MACE-MPA-0 (machine-learned potential) predicts that orthorhombic HfZrGe2O8 (Pmmm) (remark: without LO-TO splitting) has a highest-frequency Γ mode without LO–TO splitting of 843 cm⁻¹. PBEsol predicts that hexagonal titanium molybdenum nitride TiMoN2 (P-6) (+3% isotropic strain within the (0001) plane) has a density of states N(E) averaged over approximately EF ± 0.4 eV of 0.195 states/eV per atom, a strain energy per atom of 36.01 meV atom⁻¹ and an average of the two in-plane principal stresses (tension taken as positive) of 18.23 GPa. r²SCAN gives monoclinic cesium bismuth selenide Cs3Bi7Se12 (Cm) (+2% uniaxial deformation along [100]) an orientationally averaged effective hole mass (harmonic average) of 0.314 m₀. PBEsol gives hexagonal Ge3Si3N8 (P-6) (-0.8% isotropic strain within the (0001) plane) a strain energy per atom of 2.224 meV atom⁻¹ and an average of the two in-plane principal stresses (tension taken as positive) of -3.762 GPa. MACE-MPA-0 (machine-learned potential) gives Rh5PtB6 (R32) (+1% biaxial strain in the (0001) plane, other dimensions held) a strain energy per atom of 4.479 meV atom⁻¹ and an average of the two in-plane principal stresses (tension taken as positive) of 6.707 GPa. r²SCAN predicts that monoclinic Hf2SnGeO8 (P2) has a ΔHf of -2.80 eV per atom. PBE gives cubic tantalum aluminum telluride Ta4AlTe8 (F-43m) (remark: doubtful) a density of states N(E) averaged over approximately EF ± 0.4 eV of 0.463 states/eV per atom. PBEsol gives orthorhombic RbCeOSe (Pmm2) (+3.6% isotropic strain within the (001) plane) a volume of 31.1 Å3/atom.